Simulation summary

Ti2CN in I41/amd, #141, vacancy-assisted antimony migration, alloy with ordered site occupancy, diffusing atom at a Ti lattice site, forming a pair with a missing Ti atom by optB86b-vdW on r2SCAN geometries (remark: not checked against measurements) => vacancy–solute binding energy, positive for attraction 0.43 eV
diamond (carbon), complex of a substitutional magnesium dopant and a substitutional sulfur dopant, charge-state-specific ground-state geometry by DFT-r2SCAN (remark: the spin is unsure) => algebraically smallest eigenvalue of Pij, the elastic dipole tensor, in the +2 charge state with EF at the valence-band edge (positive if the crystal expands) 29.5 eV, middle eigenvalue of the elastic dipole tensor, charge state +2, EF at the valence band maximum (positive for lattice expansion) 57.0 eV, P1 in the +2 charge state for EF = Ev (elastic dipole principal values ordered P1 ≥ P2 ≥ P3, positive for dilatation of the crystal) 57.3 eV
amorphous-phase La2Hf2O7, reaction Hf-O + NH3 → Hf-NH2 + H-O of one molecule with one Hf-O bond, at one 1.99 Å bond picked for a low product, with the attacked Hf bonded to 5 O, and the leaving O to 2 Hf and 2 La at angles of 95°, 124° and 127° to the bond by r2SCAN+rVV10 (remark: a learned potential made the glass; other bonds change too; the attacked bond doesn't fully break; a higher saddle may lie on the way) => ZPE correction to the barrier measured from the separated reactants (free gas and empty glass) 0.00 eV
reaction SiH4* → SiH3* + H* on Ni/Si-terminated NiSi(111) precovered with 1.9 (EtCp) per nm², simulation cell of 1.54 nm² in the surface plane by r2SCAN+rVV10//rev-vdW-DF2 (remark: the same calculation in rev-vdW-DF2 missed its lab check on clean surfaces' barriers; the saddle has no imaginary mode on a rigid slab) => reverse activation barrier from the separately adsorbed products 1.49 eV, transition-state energy relative to the gas-phase reactant -0.18 eV
α-quartz SiO2(0001) with 9.7 geminal silanols per nm², after adding 2.8 HCl per nm², one impact of a neutral 25 eV Ar atom, incident along the normal, on a line that passes 1.88 Å from Cl 2.1 Å above the top and 0.48 Å from H 0.6 Å above the top, slab at 0 K, depths below the host's highest atom, negative above it by r2SCAN molecular dynamics (remark: one trajectory, not a mean) => nearest-neighbor distance dNN of the projectile at 1.2 fs 3.71 angstrom, nearest-neighbor distance dNN of the projectile at 7.1 fs 3.17 angstrom, nearest-neighbor distance dNN of the projectile at 13 fs 2.68 angstrom, nearest-neighbor distance dNN of the projectile at 19 fs 2.30 angstrom, nearest-neighbor distance dNN of the projectile at 25.1 fs 2.13 angstrom, nearest-neighbor distance dNN of the projectile at 31.5 fs 1.85 angstrom
α-AlF3(01-12) at its sixfold site, reaction Al* + F* + CH4(g) → Al(CH3)* + HF(g) at a top Al atom (originally bonded to 6 F), 1.92 nm² cell by RPBE//r2SCAN+rVV10 (remark: not checked against measurements) => reaction energy of ligand uptake 2.06 eV
Ga2O3 with an amorphous structure, Ga atom (bonded to 4 O; 3.69 Å from the defect) at interstitial H (charge -1; as a hydroxyl; nearest metals Ga at 2.5 Å, Ga at 2.5 Å, Ga at 2.8 Å, Ga at 2.9 Å and Ga at 3.1 Å) by HSE06 on r2SCAN geometries (remark: such values missed their lab check; a learned potential made the glass; metals trap two of the electrons; the sign means little, as η is near 1) => C_Q (e²qQ/h) of ⁷¹Ga 7.5 MHz
niobium arsenide in I41md, #109, unsupported 1.13-nm-thick nanosheet with (112) faces, made, [11-1] transport at 300 K, asymmetrically terminated film of 10 atomic planes, Nb-terminated top side decorated with ordered H adatoms at an areal density of 3.2 nm⁻² by DFT-r2SCAN (remark: not checked against measurements; magnetic here, unlike the bulk, perhaps spuriously; functionals differ widely on its moments; very sensitive to the Fermi level) => ballistic conductance per unit width at E − EF = -0.2 eV 1.63 G₀/nm, ballistic conductance per unit width at E − EF = -0.1 eV 1.12 G₀/nm, ballistic conductance per unit width at E − EF = +0.1 eV 1.72 G₀/nm, ballistic conductance per unit width at E − EF = +0.2 eV 2.69 G₀/nm
Ir(hfac)(CO)2* → Ir(CF3C(O)CC(CF3)O)(CO)2* + H* on Ir(211) with 4.4 Al atoms nm⁻² preadsorbed, 1.82 nm² cell, hfac: hexafluoroacetylacetonate by harmonic transition-state theory on rev-vdW-DF2 (remark: this method missed its lab check on clean surfaces' barriers; it may split as it lands; the barrier may be too high, as the path starts above the reactants' lowest state; may be too fast, as any rise to the separated fragments isn't counted) => log10 k_fwd (s⁻¹) at 200 °C -1.5, log10 k_fwd (s⁻¹) at 300 °C 0.9, log10 k_fwd (s⁻¹) at 400 °C 2.5
Li interstitial in a-Ta39Al14N47, largest interstitial voids as initial sites, relaxed, arithmetic mean over sites by RPBE on r2SCAN geometries (remark: not checked against measurements; a learned potential made the glass) => incorporation energy with respect to bulk Li -0.15 eV
COOH(ads) → CO2(ads) + H(ads) on C54-TiSi2(131) (Si/Ti termination, a < b < c) by optB88-vdW//rev-vdW-DF2 (remark: the same calculation in rev-vdW-DF2 missed its lab check) => reaction barrier measured from the adsorbed reactant 0.45 eV
gas-phase abstraction Rh(MeCp)(chd) + F → Rh(cyclo[CH2CHCHCHCHCH])(MeCp) + HF, chd: 1,3-cyclohexadiene by r2SCAN-D4//ωB97X-D3(BJ) (remark: the same calculation in ωB97M-V missed its lab check on activation energies) => enthalpy of the doublet transition state relative to the separated reactants at 298 K -192.2 kJ/mol
2H-WS2 (P63/mmc) with a substitutional I_S density of 3.7×10²⁰ cm⁻³ (1% of the S sublattice), layered bulk, periodic dopants (q = 0), undoped r2SCAN+rVV10 cell, w/o SOC by r2SCAN on r2SCAN+rVV10 geometries (remark: not checked against measurements; its carriers are neither clearly free nor bound; the conduction band edge is ill-defined) => shift of the lowest split CBM level upon doping -0.117 eV, unfolding weight of the lowest-energy CBM sublevel 61 %, ΔEC on doping, 2nd-lowest sublevel of the split edge 0.022 eV, CB-edge spectral weight in the 2nd-lowest split level 19 %, doping-induced conduction band edge shift ΔEc for the third split level from the bottom 0.084 eV, spectral weight of the third-lowest level into which the conduction band edge splits 13 %
aqueous H2O2/F⁻ oxidation of the Ge-H bond of GeH3-H, 3 additional explicit water molecules, 1 M preassociated etchant, single-step oxidation by ωB97M-V/C-PCM//B3LYP-D4 (remark: this method missed its lab check; the change with temperature is unreliable; probably too high, as this functional overestimates saddles with a long O-O bond; ωB97M-V's barriers for Ge and SiGe are far above those from measured etch rates) => log10 of the reaction rate per bond in 1/s from the Eyring equation at 80 °C with the preassociated etchant complex at 1 M -14.3
antiparallel bilayer of Bi2Te3 in AbCaB CbAcB stacking, stacking written from the bottom layer up, anion sites capitalized by DFT (LDA) (remark: not checked against measurements) => interlayer distance between facing atomic planes 2.727 angstrom, ΔV (top vacuum − bottom vacuum) 70.5 mV, interlayer shear mode frequency in the rigid-layer approximation 13.4 cm^-1, layer-breathing mode (LBM) frequency for rigid layers 22.0 cm^-1, average electrostatic potential at the top-layer atoms relative to the bottom-layer atoms 65.8 mV
gas-phase dissociative ionization e⁻ + GeH3(hmds) → GeH2(hmds) + H⁺ + 2 e⁻, hmds: bis(trimethylsilyl)amido by PBE0-D3(BJ)//ωB97X-D3(BJ) (remark: not checked against measurements) => thermochemical reaction threshold ΔE(0 K) 16.96 eV
amorphous HfO2 on monolayer MoS2, O atom (bonded to 1 H at 0.97 Å and 2 Hf at 2.10 to 2.19 Å; bonded to the added H; 1.0 Å into the amorphous HfO2 from the interface) at Cl on S's site with added H (charge +2; 0.6 Å into the monolayer MoS2 from the interface) in a stack by HSE06 ΔSCF on HSE06+D3(BJ) geometries (remark: atoms' shifts narrowly missed their lab check; one small model of the interface) => EB(O 1s, with defect) − EB(O 1s, same atom without defect) 2.75 eV
ferroelectric Pca2_1 Hf0.5Zr0.5O2(001) film sandwiched between O-terminated RuO2(100) electrodes under short-circuit conditions, 8 cation planes thick, ordered alloy, rutile RuO2 strained to fit the film, abrupt single-domain model, polarization counted from cubic fluorite, with 1/2 O removed for each outermost cation at its top interface, polarized toward the top interface, polarity named as it started, planes counted from the interface that the polarization points away from by r2SCAN+rVV10 (remark: not checked against measurements; the film didn't stay uniform, so its phase and any polarization are only the starting ones; the relaxation didn't fully converge; an electrode reconstructed) => avg. cation Bader charge, cation plane no. 7 2.67 e, avg. cation Bader charge, cation plane no. 8 2.60 e
amorphous indium gallium zinc oxide with an atomic ratio of In:Ga:Zn = 2:3:1, O atom (neighbours Ga at 1.92 Å (which has 4 O), Ga at 1.97 Å (5 O), Ga at 1.98 Å (4 O), In at 2.43 Å (6 O)), undefected host, quenched structure no. 6 by LAK ΔSCF on r2SCAN geometries (remark: not checked against measurements; a learned potential made the glass) => O 1s chemical shift in binding energy, referenced to the average of all O sites in the defect-free film 0.55 eV
a-HfO2/1L-WS2 heterostructure, O atom (bonded to 3 Hf at 2.00 to 2.30 Å; 3.5 Å from the defect's centre; 6.7 Å into the amorphous HfO2 from the interface) at an O vacancy (charge +2; 6.2 Å into the amorphous HfO2 from the interface) in a stack by HSE06 ΔSCF on HSE06+D3(BJ) geometries (remark: atoms' shifts narrowly missed their lab check; one small model of the interface; includes a wider rearrangement of the stack) => ΔEB(O 1s) referenced to the average line position inside the a-HfO2 layer without the defect 0.42 eV
m-zirconia, niobium replacing zirconium, M_tot = 0 μ_B at q = +1, M_tot = 1 μ_B at q = 0 by DFT-r2SCAN => total mass-weighted distortion ΔQ (+1/0) 1.20 amu^½ Å, maximum atomic displacement between charge states +1 and 0 0.10 angstrom
zinc blende gallium phosphide in F-43m, #216, complex of oxygen replacing phosphorus and a vacant gallium site, charge 0, spin 1, about C3v symmetry, nucleus: Ga with 4 P at 2.36 to 2.37 Å, 4.6 Å from the atom with the most spin, mean of 6 alike by r2SCAN on HSE06 geometries (remark: the isotropic part lacks core polarization; in a test radical the isotropic part was over 25% off the all-electron value) => ⁶⁹Ga isotropic hyperfine coupling -4.99 MHz, Ga-69 dipolar hyperfine constant A_dip (A∥ = A_iso + 2A_dip) -0.18 MHz
an As vacancy near the interface of pseudomorphic In0.5Al0.5As on In0.5Ga0.5As(001), 8.1 Å into the In0.5Al0.5As from interface 2, at a site bonded to 2 Al + 2 In by HISS (remark: one site in one model; the same calculation in HSE06 missed its lab check) => effective U for charge state 0 -0.10 eV
the reaction SiH2I2* → SiHI2* + H* on Si-terminated NiSi2(111) precovered with 15.6 Ni per nm², 1.15 nm² cell by r2SCAN+rVV10//rev-vdW-DF2 (remark: the same calculation in rev-vdW-DF2 missed its lab check on clean surfaces' barriers; an adsorbed state may be short-lived; it may split as it lands) => reaction barrier measured from the adsorbed reactant 0.09 eV
Ge interstitial in a-Cu50Ta50, largest interstitial voids as initial sites, relaxed, arithmetic mean over sites by RPBE on r2SCAN geometries (remark: not checked against measurements; a learned potential made the glass) => incorporation energy with respect to bulk Ge -0.13 eV, solution energy at the saddle point of the lowest-barrier hop, relative to bulk Ge 0.62 eV
amorphous In-Zn-O with In:Zn = 1:3, Zn atom (bonded to 4 O; to 5 O without the defect; 1.95 Å from the defect) at an O vacancy (charge +2; the missing O was bonded to 4 Zn; nearest metals Zn at 1.8 Å, Zn at 1.9 Å, Zn at 2.0 Å, Zn at 2.1 Å and Zn at 3.0 Å) by HSE06 on r2SCAN geometries (remark: such values missed their lab check; a learned potential made the glass) => ⁶⁷Zn C_Q -18.6 MHz
diamond cubic silicon, complex of a substitutional boron dopant and chromium at an interstitial site, charge 0, C3v symmetry, local vibrational mode: the only one found about its light atoms by DFT-r2SCAN (remark: further local modes may be missing) => harmonic vibrational frequency 680 cm^-1, harmonic wavenumber for a supercell of 64 lattice sites with single-k-point sampling 682 cm^-1, harmonic wavenumber ν̃ after ¹¹B → ¹⁰B isotope substitution of the defect boron atom 709 cm^-1, ω_harm (²⁸Si → ³⁰Si at one Si 2.07 Å from defect B) 678 cm^-1
N_O in amorphous Ga-Zn oxide (Ga:Zn = 2:1) by DFT-HSE06 (remark: a learned potential made the glass; not checked against measurements, and a related check on crystals missed; a single hole may be bound too weakly) => σ of ε(+1/0) over sites 0.29 eV, σ of ε(0/-1) over sites 0.38 eV, site-to-site spread (1σ) in the (+1/0) defect level position above Ev 0.29 eV, site-to-site spread (1σ) in the (0/-1) defect level position above Ev 0.47 eV
AlCpCl2 adsorbed on Al-terminated Ni2Al3(10-11) by rev-vdW-DF2 => shortest Al_ads–Al_surf distance 2.54 angstrom, minimum adsorbate–surface Cl–Al distance 2.31 angstrom, maximum Al–C bond distance in the adsorbate 2.54 angstrom, maximum C-C bond length within the adsorbate 1.44 angstrom, maximum Al–Cl bond distance in the adsorbate 2.57 angstrom
aqueous cleavage of the Si-O bond of Si(OH)3-OB(OH)3⁻ (a cluster model of borosilicate glass) by H3PO4 with H3O⁺, microsolvated by 3 additional H2O, c(preassociated etchant) = 1 mol/L, competing associative path, not the lowest path found by LC-ωPBE-D3(BJ)/SMD//B3LYP-D4 (remark: this method missed its lab check) => activation free energy at 25 °C (largest rise from the reactants or any earlier minimum) 58.3 kJ/mol
near-interfacial V_O defect containing 2 added F atoms, a-SiO2 on a-InGaZnO4, 6.3 Å into the a-InGaZnO4 from interface 2 by HISS (remark: one site in one model; shallow levels aren't counted; its depth differs with its charge) => stable charge q between the valence and conduction band edges of a-InGaZnO4 0.00 e
amorphous InGaZnO4 with 6.9 OH per nm², band of the rock of SiH2 bonded to two O (mixed with the skeletal bend at SiH2 bonded to two O; one mode per cell) at the reacting site after the step O-SiH2(NEt2)* + H2O → O-SiH2(OH)* + HNEt2 (earlier: SiH2(NEt2)2 binds at O-H and loses NEt2 as HNEt2), 1.2 nm² cell by r2SCAN+rVV10 (remark: not checked against measurements; one small patch, and a learned potential made the glass; the product may have lower forms) => infrared intensity I⊥ (per cell, field perpendicular to the surface plane) 54 km/mol